We ran r2SCAN+rVV10 on Ba-substituted perovskite SrTiO3 (4 Ba on Sr sites per 8 formula units) (one quasi-random cell, (001) film at 0% biaxial strain, space group Cc, pseudocubic axes a ≤ b) (remark: not checked against measurements; for one orientation of the dopants; omits the quantum motion that keeps real SrTiO3 non-polar; includes local shifts around the defects) and found that its site-averaged Ti polar displacement δa is 0.074 Å, its average Ti polar off-centering along b is 0.074 Å and its polar displacement parallel to c averaged over titanium sites is 0.079 Å.

When CH3C(CH3)OH* → CH3C(CH3)O* + H* on Co(0001) is calculated with harmonic transition-state theory on optB88-vdW//rev-vdW-DF2 (remark: the same calculation in rev-vdW-DF2 missed its lab check on barriers), the log10 of the forward rate constant in s⁻¹ at 200 °C is 7.2, the log10 of the forward rate constant in s⁻¹ at 300 °C is 8.2, the log10 of the forward rate constant in s⁻¹ at 400 °C is 9.0 and the log10 of the reverse rate coefficient in s⁻¹ per surface site at 300 °C, for unit coverages of the reacting species is 0.6.

We ran ωB97M-V/C-PCM//B3LYP-D4 on Ge–H bond oxidation in GeH2(GeH3)-H (germanium cluster model) by aqueous peracetic acid (PAA) (+3 explicit H2O, 1 M etchant, 1-step oxidation) (remark: this method missed its lab check) and found that its Gibbs free energy of the reactant complex relative to the separated reactants at 25 °C is 37.5 kJ/mol and its product-complex free energy at 25 °C, referenced to the free reactants is -329.1 kJ/mol.

We ran rev-vdW-DF2 on the reaction Ta(N(CH3)2)2(NH3)* → Ta(HN(CH3)2)(N(CH3)2)(NH2)* on N-terminated ε-TaN(10-11) (remark: this method puts whole depositions too far uphill) and found that its energy of reaction with all species adsorbed separately is -0.07 eV.

When Ir_5 cluster on the clean TaC(100) surface (unreacted with the surface) is calculated with RPBE (remark: the same calculation in r2SCAN+rVV10 missed its lab check; a larger cell may hold a lower, longer shape), the energy of the heaped or upright form less the flat-lying form is -0.47 eV.

When In–As bond cleavage in InCl2(H2O)-AsH2 (a cluster model of InAs) by H3PO4 in aqueous solution (3 extra explicit H2O, [etchant] = 1 M, incoming ligand coordinates to the metal first) is calculated with PBE0-D3(BJ)/SMD//B3LYP-D4 (remark: this method missed its lab check; includes the metal's uptake of water; the metal may hold too few waters), the product-complex free energy at 25 °C, referenced to the free reactants is 35.5 kJ/mol.

When the reaction Ir(EtCp)(cod)* → Ir(cod)* + (EtCp)* on Ir(111) precovered with 3.7 NH per nm² (1.61 nm² cell, cod: 1,5-cyclooctadiene) is calculated with r2SCAN+rVV10//rev-vdW-DF2 (remark: the same calculation in rev-vdW-DF2 missed its lab check on clean surfaces' barriers; the search may have missed a lower arrangement of the layer; the saddle is mainly another motion than the bond's breaking; it binds differently on the clean surface; the clean surface's value is doubtful), the ETS(covered) − ETS(clean), both relative to the gas phase is 0.73 eV.

When gaseous SeI3 (name: selenium triiodide) is calculated with B2GP-PLYP-D3(BJ)//ωB97X-D3(BJ) (remark: not checked against measurements), the vertical ionisation energy (VIE) is 8.05 eV, the adiabatic ionization energy (AIE) is 7.53 eV and the electron affinity (adiabatic) is 3.77 eV.

When dissociation of adsorbed CH3Cl into adsorbed CH3 and an adsorbed Cl atom on Si-terminated MnP-type RhSi(011) (axes b < a < c) is calculated with RPBE//rev-vdW-DF2, the barrier height from the adsorbed reactant to the transition state is 0.85 eV and the apparent activation barrier, referenced to the gas-phase reactant is 0.92 eV.

When phosphorus replacing silicon (P_Si) in FeSi-type ruthenium monosilicide (#198) (at the chemical-potential limit giving the lowest formation energy, Δμ(P) = -0.76 eV, Δμ(Si) = -0.77 eV (elemental references)) is calculated with r2SCAN with HSE06 band edges (remark: an unsure finite-size correction; not checked against measurements), the energy of formation for net charge +1 with the electron chemical potential at the VBM is 0.06 eV and the formation energy with the Fermi level at midgap is 0.43 eV.

When a Zn atom (neighbours O at 1.91, 1.94, 2.05 and 2.07 Å; nearest metal Zn at 2.86 Å; 2.52 Å from the defect) at interstitial H (charge +1; as a hydroxyl; nearest metals Zn at 2.5 Å, Zn at 2.5 Å, Zn at 2.5 Å, Zn at 2.6 Å and Zn at 2.7 Å) in amorphous indium zinc oxide with an atomic In:Zn ratio of 1:3 is calculated with r²SCAN (remark: such values missed their lab check; a learned potential made the glass), the ⁶⁷Zn NMR quadrupolar coupling parameter C_Q is 24.4 MHz and the η (EFG) is 0.54.

We ran r²SCAN on an O atom (bonded to 1 In, 2 Ga and 1 Zn; 3.37 Å from the defect) at interstitial H (charge +1; as a hydroxyl; nearest metals Ga at 2.5 Å, Zn at 2.5 Å, Zn at 2.9 Å, In at 3.1 Å and In at 3.4 Å) in InGaZnO4 in a low-density amorphous state at 5.24 g/cm³ (remark: such values missed their lab check; a learned potential made the glass) and found that its ¹⁷O quadrupole coupling C_Q (eQV_zz/h) is -0.30 MHz and its η (EFG) is 0.77.